Calculated properties

Compound  System  Method  Remark  Result
aqueous cleavage of the Ge-Ge bond of Ge(GeH3)(OH)2-GeH3 (a cluster model of germanium) by water (helped by ethylenediamine)  3 additional explicit water molecules, 1 M etchant, associative mechanism  ωB97M-V/C-PCM//B3LYP-D4  this method missed its lab check  ΔGRC relative to isolated reactants (T = 25 °C) 14.2 kJ mol⁻¹; free-energy difference at 25 °C (first intermediate, an adduct, minus separated reactants) 48.4 kJ mol⁻¹; Gibbs energy change from the separated reactants to transition state 2 (Ge–Ge bond scission) at 25 °C 70.9 kJ mol⁻¹; second-intermediate free energy referenced to the free reactants (bond broken, entering group bonded to the centre, 25 °C) 62.8 kJ mol⁻¹; free energy of the third activated complex (H transfer) relative to the sum of the individual reactant free energies at 25 °C 83.2 kJ mol⁻¹; Gibbs free energy change from the separated reactants to the product complex at 25 °C -0.8 kJ mol⁻¹
gaseous WH2  name: tungsten dihydride  ωB97X-D3(BJ)  -  ZPE 0.282 eV
a-InZnO (In:Zn = 1:3)  O atom (neighbours Zn at 1.89 Å (which has 4 O), Zn at 1.90 Å (4 O), Zn at 1.93 Å (4 O)), defect-free, melt-quenched sample 3, broadened by 1 eV, energy scale aligned to the experimental peak of ZnO  LAK with a full core hole on r2SCAN geometries  not checked against measurements; a learned potential made the glass  O K-edge absorption cross section at the 1st of 4 peaks 0.93 Mb; cross section at the 2nd of 4 maxima in the O K-edge NEXAFS 0.92 Mb; σ_abs at the 3rd of 4 O K-edge peaks 0.43 Mb; σ_peak (O K-edge, peak 4 of 4) 0.41 Mb
a-InGaO (In:Ga = 1:5)  Ga atom (bonded to 5 O at 1.89 to 2.10 Å), defect-free, melt-quenched sample 1  r2SCAN  such values missed their lab check; a learned potential made the glass  gallium-71 quadrupolar coupling C_Q 11.2 MHz; electric field gradient asymmetry parameter 0.84